perovskite-type RbNbO3 (Amm2), -1% biaxial strain in the (001) plane by PBEsol -> energy relative to the unstrained cell 3.026 meV/atom, mean in-plane stress, positive in tension -3.351 GPa
PdPtGeSi (#31) by PET-OMat-S (machine-learned potential) -> lowest optical phonon at the zone centre (negative if imaginary) 55.11 cm⁻¹
ordered ZnSe$_{0.5}$Te$_{0.5}$ (#160) by PBE -> calculated band gap 0.5 eV; vs measured: ZnSe0.5Te0.5 (alloy, F-43m): band gap 2.12 eV
ordered Hf$_{0.5}$Ti$_{0.5}$O$_2$ (#115) by SCAN -> volume 10 Å³/atom
ordered HfS$_{0.5}$Se$_{1.5}$, sheet by HSE06@PBE -> calculated smallest direct gap 1.574 eV
AlYN$_2$ (#156) by SevenNet-0 (machine-learned potential) (remark: without LO-TO splitting) -> top optical phonon 667 cm-1
HFeO$_2$ (#2) by PBEsol -> longest distance from H to its first shell of neighbours 1.210 Å
W4MoC5 (Cm), at 5 GPa by r2SCAN -> volume 10 Å³/atom